DFT results

| Compound | Space group | Theory | Remark | Harmonic average of the effective mass of holes over crystal directions [m_0] |
|---|---|---|---|---|
| monoclinic AlIn$_{3}$S$_{4}$Se$_{2}$ | Cm | TASK | doubtful | 1.191 |